Compound; System; Theory; Remark; Transition level above valence band of Al0.5Ga0.5N (-1/-2) [eV]; Transition level below conduction band of Al0.5Ga0.5N (-1/-2) [eV]; Transition level above valence band of GaN (-2/-3) [eV]; Transition level below conduction band of GaN (-2/-3) [eV]; Transition level above valence band of Al0.5Ga0.5N (-2/-3) [eV]; Transition level below conduction band of Al0.5Ga0.5N (-2/-3) [eV]
Ga vacancy (V_Ga) near the heterojunction of pseudomorphic Al₀.₅Ga₀.₅N with GaN(0001); 1.6 Å into the GaN from interface 2 (N-face (0001̄) GaN against Al₀.₅Ga₀.₅N), site bonded to 4 N; hybrid DFT (HSE06); "one site in one model; this method missed its lab check"; 2.08; 2.07; 2.23; 0.98; 2.54; 1.60